1. monoclinic SrCeV2O8 (space group P21/c, No. 14): r²SCAN+U heat of formation -3.0 eV atom⁻¹
2. triclinic Na4WO5 (space group P-1, No. 2): r²SCAN+U heat of formation -2.2 eV atom⁻¹
3. tetragonal AuAlGeTe4 (space group I-4, No. 82): HSE06+D3 heat of formation -0.2 eV atom⁻¹
4. tetragonal Hg2SnSe4 (space group I-4, No. 82): r²SCAN+rVV10 heat of formation -0.3 eV atom⁻¹